First-principles data

Task: estimate the ωB97X-D3(BJ) result for the activated complex of the gas-phase reaction in which SiH$_2$Cl$_2$ silylates IrCl(CO)$_3$ to yield Ir(SiHCl$_2$)(CO)$_3$ and HCl (step 2 of 2 on the singlet surface).
Answer: Ir-Cl internuclear distance for the bond broken in going from reactants to products 2.59 Å, Mayer bond order (MBO) of the Ir–Cl bond cleaved during the reaction 0.35, H-Si internuclear distance for the bond broken in going from reactants to products 3.74 Å, Mayer bond order (MBO) of the H–Si bond cleaved during the reaction 0.00, distance between the Ir and Si atoms that become bonded in the reaction 2.32 Å and Mayer bond index of the Ir-Si bond that the reaction creates 0.88